First-principles data

With DFT-r2SCAN, we obtain for tetragonal YFe₂Ge₂ (yttrium iron germanide) (space group I4/mmm) a formation energy from the elements of -0.47 eV/atom.

Calculations on trigonal Cs3Sb2Br9 (space group P-3m1) with DFT-r2SCAN yield a formation energy from the elements of -1.35 eV/atom.

Calculations on tetragonal K₂FeP₂O₇ (space group P4̄2₁m) with r²SCAN+U yield a formation energy from the elements of -2.43 eV/atom.

With r²SCAN+rVV10, we obtain for SbAsTe2I2 (space group C2/m) a formation energy from the elements of -0.19 eV/atom.

With r²SCAN+rVV10, we obtain for TlAl3Te5 (space group P21/m) a formation energy from the elements of -0.46 eV/atom.

Calculations on tetragonal ZnSi₂P₂ (space group I4₁/amd) with DFT-r2SCAN yield a formation energy from the elements of -0.26 eV/atom.

With DFT-r2SCAN, we obtain for monoclinic LaFe₃CoB₄ (lanthanum iron cobalt boride) (space group Pc) (no spin) a formation energy from the elements of -0.27 eV/atom.

With r²SCAN+U, we obtain for triclinic Co₁₉O₂₀ (cobalt oxide) (space group P1̄) a formation energy from the elements of -1.19 eV/atom.